When a Ga atom (bonded to 4 O; 3.56 Å from the defect) at an O vacancy with one H 2.6 Å away (charge -1; as H on metal; the missing O was bonded to 3 Ga; the metals nearest to the vacant site are Ga at 1.4 Å, Ga at 1.6 Å, Ga at 2.2 Å, Ga at 3.4 Å and Zn at 3.4 Å) in amorphous Ga-Zn oxide (Ga:Zn = 2:1) is calculated with DFT-r2SCAN (remark: not checked against measurements; a learned potential made the glass; metals trap two of the electrons; without the cell's charged background, about 0.2 eV higher per unit of positive charge; with the core hole its sign may differ), the initial-state ΔBE(Ga 1s) vs. the Ga mean in the defect-free film is -0.30 eV and the defect-induced initial-state shift in the Ga 1s binding energy of the same atom is -0.12 eV.